Computed values

* amorphous In-Ga-O with In:Ga = 2:1, O atom (bonded to 4 In; 3.26 Å from the defect) at an O vacancy holding two H (charge 0; as two H on metals; the missing O was bonded to 4 In; nearest metals In at 2.2 Å, In at 2.2 Å, In at 2.3 Å, In at 2.4 Å and Ga at 3.7 Å): r2SCAN meta-GGA (remark: not checked against measurements; a learned potential made the glass; with the core hole its sign may differ) initial-state contribution to the O 1s binding energy shift from the average over O atoms in the defect-free film 0.00 eV, initial-state chemical shift of the O 1s XPS binding energy from the same atom's defect-free value -0.05 eV
* amorphous In-Ga-O with In:Ga = 1:2, O atom (bonded to 1 In and 2 Ga; 2.45 Å from the defect) at interstitial H (charge -1; as H on metal; nearest metals In at 1.8 Å, In at 2.0 Å, Ga at 2.7 Å, Ga at 2.9 Å and Ga at 3.0 Å): r2SCAN meta-GGA (remark: not checked against measurements; a learned potential made the glass; usually not the lowest form at this charge; without the cell's charged background, about 0.2 eV higher per unit of positive charge; with the core hole its sign may differ) initial-state contribution to the O 1s binding energy shift from the average over O atoms in the defect-free film -0.02 eV, initial-state chemical shift of the O 1s XPS binding energy from the same atom's defect-free value -0.44 eV
* amorphous Ga-Zn oxide (Ga:Zn = 1:2), O atom (bonded to 1 Ga and 3 Zn; 3.48 Å from the defect) at an O vacancy holding two H (charge +2; as one H on metal and a hydroxyl; the missing O was bonded to 1 Ga and 3 Zn; nearest metals Zn at 1.7 Å, Zn at 2.0 Å, Zn at 2.9 Å, Ga at 3.0 Å and Zn at 3.1 Å): r2SCAN meta-GGA (remark: not checked against measurements; a learned potential made the glass; includes a lasting rearrangement of the glass; without the cell's charged background, about 0.2 eV higher per unit of positive charge; with the core hole its sign may differ) initial-state contribution to the O 1s binding energy shift from the average over O atoms in the defect-free film -0.05 eV, initial-state chemical shift of the O 1s XPS binding energy from the same atom's defect-free value -0.03 eV
* amorphous In-Ga-Zn oxide (In:Ga:Zn = 3:1:1), O atom (bonded to 1 In and 2 Ga; 2.70 Å from the defect) at an O vacancy with one H 3.9 Å away (charge -1; as H on metal; the missing O was bonded to 2 In and 1 Zn; the metals nearest to the vacant site are Ga at 1.1 Å, Zn at 1.8 Å, Zn at 2.0 Å, In at 3.3 Å and Zn at 3.4 Å): r2SCAN meta-GGA (remark: not checked against measurements; a learned potential made the glass; it may ionize in a larger cell; metals trap two of the electrons, and in HSE06 such forms are almost never as stable as charge +1; without the cell's charged background, about 0.2 eV higher per unit of positive charge; with the core hole its sign may differ) initial-state contribution to the O 1s binding energy shift from the average over O atoms in the defect-free film -0.10 eV, initial-state chemical shift of the O 1s XPS binding energy from the same atom's defect-free value -0.62 eV
* a-Ga2O3, O atom (bonded to 3 Ga; 4.00 Å from the defect) at an O vacancy holding one H (charge -1; as H on metal; the missing O was bonded to 3 Ga; nearest metals Ga at 1.4 Å, Ga at 1.7 Å, Ga at 2.1 Å, Ga at 3.1 Å and Ga at 3.5 Å): r2SCAN meta-GGA (remark: not checked against measurements; a learned potential made the glass; metals trap two of the electrons; without the cell's charged background, about 0.2 eV higher per unit of positive charge; with the core hole its sign may differ) initial-state contribution to the O 1s binding energy shift from the average over O atoms in the defect-free film 0.20 eV, initial-state chemical shift of the O 1s XPS binding energy from the same atom's defect-free value -0.18 eV
* amorphous In-Ga-Zn oxide (In:Ga:Zn = 2:1:2), O atom (bonded to 3 In; 3.53 Å from the defect) at an O vacancy (charge 0; the missing O was bonded to 2 In, 1 Ga and 1 Zn; nearest metals Zn at 1.5 Å, Ga at 1.6 Å, In at 2.7 Å, In at 2.7 Å and Zn at 3.2 Å): r2SCAN meta-GGA (remark: not checked against measurements; a learned potential made the glass; with the core hole its sign may differ) initial-state contribution to the O 1s binding energy shift from the average over O atoms in the defect-free film -0.40 eV, initial-state chemical shift of the O 1s XPS binding energy from the same atom's defect-free value 0.10 eV
* amorphous In-Zn-O with In:Zn = 1:5, O atom (bonded to 2 In and 2 Zn; 3.11 Å from the defect) at an O vacancy with one H 2.6 Å away (charge +1; as H on metal; the missing O was bonded to 1 In and 3 Zn; the metals nearest to the vacant site are Zn at 2.4 Å, Zn at 2.6 Å, Zn at 2.7 Å, In at 2.9 Å and Zn at 3.1 Å): r2SCAN meta-GGA (remark: not checked against measurements; a learned potential made the glass; includes a lasting rearrangement of the glass; without the cell's charged background, about 0.2 eV higher per unit of positive charge; with the core hole its sign may differ) initial-state contribution to the O 1s binding energy shift from the average over O atoms in the defect-free film 0.58 eV, initial-state chemical shift of the O 1s XPS binding energy from the same atom's defect-free value 0.35 eV
* amorphous Ga-Zn-O with Ga:Zn = 1:1, O atom (bonded to 3 Ga; 2.90 Å from the defect) at an O vacancy (charge +2; the missing O was bonded to 1 Ga and 2 Zn; nearest metals Zn at 2.5 Å, Zn at 2.5 Å, Ga at 2.8 Å, Ga at 3.1 Å and Ga at 3.4 Å): r2SCAN meta-GGA (remark: not checked against measurements; a learned potential made the glass; includes a lasting rearrangement of the glass; without the cell's charged background, about 0.2 eV higher per unit of positive charge; with the core hole its sign may differ) initial-state contribution to the O 1s binding energy shift from the average over O atoms in the defect-free film 0.60 eV, initial-state chemical shift of the O 1s XPS binding energy from the same atom's defect-free value -0.18 eV
* amorphous In-Ga-Zn oxide (In:Ga:Zn = 2:1:3), O atom (bonded to 1 Ga and 2 Zn; 1.62 Å from the defect) at interstitial H (charge +1; as a hydroxyl; nearest metals Ga at 2.2 Å, Zn at 2.4 Å, Zn at 2.6 Å, Ga at 2.9 Å and In at 2.9 Å): r2SCAN meta-GGA (remark: not checked against measurements; a learned potential made the glass; without the cell's charged background, about 0.2 eV higher per unit of positive charge; with the core hole its sign may differ) initial-state contribution to the O 1s binding energy shift from the average over O atoms in the defect-free film 0.19 eV, initial-state chemical shift of the O 1s XPS binding energy from the same atom's defect-free value 0.42 eV
* amorphous In-Ga-Zn oxide (In:Ga:Zn = 1:1:4), O atom (bonded to 2 In and 2 Zn; 3.45 Å from the defect) at an O vacancy (charge +2; the missing O was bonded to 2 In and 2 Zn; nearest metals Zn at 2.2 Å, Zn at 2.2 Å, Ga at 2.7 Å, In at 2.8 Å and In at 2.9 Å): r2SCAN meta-GGA (remark: not checked against measurements; a learned potential made the glass; without the cell's charged background, about 0.2 eV higher per unit of positive charge; with the core hole its sign may differ) initial-state contribution to the O 1s binding energy shift from the average over O atoms in the defect-free film 0.28 eV, initial-state chemical shift of the O 1s XPS binding energy from the same atom's defect-free value 0.16 eV
* amorphous In-Zn-O with In:Zn = 1:2, O atom (bonded to 1 In and 3 Zn; 3.07 Å from the defect) at an O vacancy with one H 2.9 Å away (charge -1; as H on metal; the missing O was bonded to 4 Zn; the metals nearest to the vacant site are Zn at 1.5 Å, Zn at 1.6 Å, Zn at 1.8 Å, Zn at 2.3 Å and Zn at 3.2 Å): r2SCAN meta-GGA (remark: not checked against measurements; a learned potential made the glass; it may ionize in a larger cell; metals trap two of the electrons, and in HSE06 such forms are almost never as stable as charge +1; without the cell's charged background, about 0.2 eV higher per unit of positive charge; with the core hole its sign may differ) initial-state contribution to the O 1s binding energy shift from the average over O atoms in the defect-free film 0.24 eV, initial-state chemical shift of the O 1s XPS binding energy from the same atom's defect-free value -0.05 eV
* amorphous In-Ga-O with In:Ga = 1:5, O atom (bonded to 3 Ga; 3.72 Å from the defect) at interstitial H (charge -1; as H on metal; nearest metals Ga at 1.6 Å, Ga at 1.9 Å, Ga at 2.6 Å, Ga at 2.9 Å and Ga at 3.0 Å): r2SCAN meta-GGA (remark: not checked against measurements; a learned potential made the glass; usually not the lowest form at this charge; without the cell's charged background, about 0.2 eV higher per unit of positive charge; with the core hole its sign may differ) initial-state contribution to the O 1s binding energy shift from the average over O atoms in the defect-free film -0.68 eV, initial-state chemical shift of the O 1s XPS binding energy from the same atom's defect-free value -0.13 eV
* amorphous In-Ga oxide (In:Ga = 1:1), O atom (bonded to 4 In; to 3 In without the defect; 3.91 Å from the defect) at an O vacancy (charge +2; the missing O was bonded to 4 In; nearest metals In at 2.1 Å, In at 2.2 Å, In at 2.2 Å, In at 2.2 Å and Ga at 3.4 Å): r2SCAN meta-GGA (remark: not checked against measurements; a learned potential made the glass; without the cell's charged background, about 0.2 eV higher per unit of positive charge; with the core hole its sign may differ) initial-state contribution to the O 1s binding energy shift from the average over O atoms in the defect-free film -0.37 eV, initial-state chemical shift of the O 1s XPS binding energy from the same atom's defect-free value -0.02 eV
* amorphous In-Ga-Zn oxide (In:Ga:Zn = 2:1:1), O atom (bonded to 2 In, 1 Ga and 1 Zn; 2.62 Å from the defect) at an O vacancy with one H 2.2 Å away (charge -1; as H on metal; the missing O was bonded to 1 In and 2 Ga; the metals nearest to the vacant site are Ga at 1.0 Å, Ga at 1.8 Å, In at 2.7 Å, In at 3.0 Å and Zn at 3.4 Å): r2SCAN meta-GGA (remark: not checked against measurements; a learned potential made the glass; metals trap two of the electrons, and in HSE06 such forms are almost never as stable as charge +1; without the cell's charged background, about 0.2 eV higher per unit of positive charge; with the core hole its sign may differ) initial-state contribution to the O 1s binding energy shift from the average over O atoms in the defect-free film 0.11 eV, initial-state chemical shift of the O 1s XPS binding energy from the same atom's defect-free value -0.28 eV
* amorphous In-Ga-Zn oxide (In:Ga:Zn = 3:1:2), O atom (bonded to 3 In; 3.86 Å from the defect) at interstitial H (charge +1; as a hydroxyl; nearest metals In at 2.4 Å, In at 2.4 Å, Ga at 2.4 Å, Zn at 2.6 Å and Zn at 3.2 Å): r2SCAN meta-GGA (remark: not checked against measurements; a learned potential made the glass; without the cell's charged background, about 0.2 eV higher per unit of positive charge; with the core hole its sign may differ) initial-state contribution to the O 1s binding energy shift from the average over O atoms in the defect-free film -0.46 eV, initial-state chemical shift of the O 1s XPS binding energy from the same atom's defect-free value 0.25 eV
* amorphous In-Zn-O with In:Zn = 5:1, O atom (bonded to 3 In and 1 Zn; 3.11 Å from the defect) at an O vacancy holding one H (charge +1; as H on metal; the missing O was bonded to 3 In; nearest metals In at 1.9 Å, In at 2.0 Å, In at 2.1 Å, Zn at 3.5 Å and In at 3.5 Å): r2SCAN meta-GGA (remark: not checked against measurements; a learned potential made the glass; without the cell's charged background, about 0.2 eV higher per unit of positive charge; with the core hole its sign may differ) initial-state contribution to the O 1s binding energy shift from the average over O atoms in the defect-free film 0.37 eV, initial-state chemical shift of the O 1s XPS binding energy from the same atom's defect-free value -0.08 eV
* amorphous In-Ga-Zn-O (In:Ga:Zn = 1:4:1), O atom (bonded to 1 In and 2 Ga; 2.67 Å from the defect) at an O vacancy holding one H (charge -1; as H on metal; the missing O was bonded to 3 Ga; nearest metals Ga at 1.6 Å, Ga at 1.7 Å, Ga at 2.1 Å, Ga at 3.4 Å and Ga at 3.5 Å): r2SCAN meta-GGA (remark: not checked against measurements; a learned potential made the glass; metals trap two of the electrons, and in HSE06 such forms are almost never as stable as charge +1; without the cell's charged background, about 0.2 eV higher per unit of positive charge; with the core hole its sign may differ) initial-state contribution to the O 1s binding energy shift from the average over O atoms in the defect-free film -0.08 eV, initial-state chemical shift of the O 1s XPS binding energy from the same atom's defect-free value 0.01 eV
* amorphous In-Ga-Zn-O (In:Ga:Zn = 1:2:1), O atom (bonded to 2 Ga and 1 Zn; 3.76 Å from the defect) at interstitial H (charge -1; as a hydroxyl; nearest metals Ga at 2.4 Å, Zn at 2.6 Å, In at 3.0 Å, Ga at 3.1 Å and Ga at 3.5 Å): r2SCAN meta-GGA (remark: not checked against measurements; a learned potential made the glass; it may ionize in a larger cell; metals trap two of the electrons, and in HSE06 such forms are almost never as stable as charge +1; without the cell's charged background, about 0.2 eV higher per unit of positive charge; with the core hole its sign may differ) initial-state contribution to the O 1s binding energy shift from the average over O atoms in the defect-free film 0.01 eV, initial-state chemical shift of the O 1s XPS binding energy from the same atom's defect-free value 0.13 eV
* amorphous In2O3, O atom (bonded to 4 In; 2.72 Å from the defect) at an O vacancy (charge 0; the missing O was bonded to 4 In; nearest metals In at 1.8 Å, In at 1.9 Å, In at 2.2 Å, In at 2.9 Å and In at 3.5 Å): r2SCAN meta-GGA (remark: not checked against measurements; a learned potential made the glass; it may ionize in a larger cell; with the core hole its sign may differ) initial-state contribution to the O 1s binding energy shift from the average over O atoms in the defect-free film 0.36 eV, initial-state chemical shift of the O 1s XPS binding energy from the same atom's defect-free value 0.21 eV
* amorphous InGaZnO4 with a low mass density of 4.75 g cm⁻³, O atom (bonded to 1 In, 1 Ga and 2 Zn; 3.11 Å from the defect) at an O vacancy (charge +2; the missing O was bonded to 1 In, 1 Ga and 2 Zn; nearest metals Zn at 1.9 Å, Ga at 2.2 Å, In at 2.6 Å, Zn at 2.7 Å and Zn at 3.0 Å): r2SCAN meta-GGA (remark: not checked against measurements; a learned potential made the glass; includes a lasting rearrangement of the glass; without the cell's charged background, about 0.2 eV higher per unit of positive charge; with the core hole its sign may differ) initial-state contribution to the O 1s binding energy shift from the average over O atoms in the defect-free film -0.02 eV, initial-state chemical shift of the O 1s XPS binding energy from the same atom's defect-free value -0.35 eV
* amorphous Ga-Zn-O with Ga:Zn = 1:5, O atom (bonded to 4 Zn; 3.41 Å from the defect) at an O vacancy holding one H (charge +1; as H on metal; the missing O was bonded to 1 Ga and 3 Zn; nearest metals Zn at 1.7 Å, Zn at 2.1 Å, Zn at 2.2 Å, Ga at 3.0 Å and Zn at 3.4 Å): r2SCAN meta-GGA (remark: not checked against measurements; a learned potential made the glass; without the cell's charged background, about 0.2 eV higher per unit of positive charge; with the core hole its sign may differ) initial-state contribution to the O 1s binding energy shift from the average over O atoms in the defect-free film 0.24 eV, initial-state chemical shift of the O 1s XPS binding energy from the same atom's defect-free value 0.17 eV
* amorphous In-Ga-Zn oxide (In:Ga:Zn = 3:2:1), O atom (bonded to 2 In, 1 Ga and 1 Zn; 2.72 Å from the defect) at an O vacancy (charge 0; the missing O was bonded to 3 In and 1 Zn; nearest metals In at 1.9 Å, Zn at 1.9 Å, In at 2.1 Å, In at 3.2 Å and Zn at 3.5 Å): r2SCAN meta-GGA (remark: not checked against measurements; a learned potential made the glass; it may ionize in a larger cell; with the core hole its sign may differ) initial-state contribution to the O 1s binding energy shift from the average over O atoms in the defect-free film -0.23 eV, initial-state chemical shift of the O 1s XPS binding energy from the same atom's defect-free value 0.25 eV
* amorphous In-Ga-Zn-O (In:Ga:Zn = 2:3:1), O atom (bonded to 1 In and 2 Ga; 3.02 Å from the defect) at interstitial H (charge +1; as a hydroxyl; nearest metals Zn at 2.5 Å, Ga at 2.6 Å, In at 2.6 Å, In at 2.7 Å and In at 2.7 Å): r2SCAN meta-GGA (remark: not checked against measurements; a learned potential made the glass; without the cell's charged background, about 0.2 eV higher per unit of positive charge; with the core hole its sign may differ) initial-state contribution to the O 1s binding energy shift from the average over O atoms in the defect-free film -0.11 eV, initial-state chemical shift of the O 1s XPS binding energy from the same atom's defect-free value 0.03 eV
* amorphous Ga-Zn-O with Ga:Zn = 5:1, O atom (bonded to 3 Ga; 2.38 Å from the defect) at interstitial H (charge -1; as H on metal; nearest metals Ga at 1.7 Å, Ga at 1.9 Å, Ga at 2.7 Å, Ga at 3.3 Å and Ga at 3.4 Å): r2SCAN meta-GGA (remark: not checked against measurements; a learned potential made the glass; usually not the lowest form at this charge; without the cell's charged background, about 0.2 eV higher per unit of positive charge; with the core hole its sign may differ) initial-state contribution to the O 1s binding energy shift from the average over O atoms in the defect-free film 0.23 eV, initial-state chemical shift of the O 1s XPS binding energy from the same atom's defect-free value -0.58 eV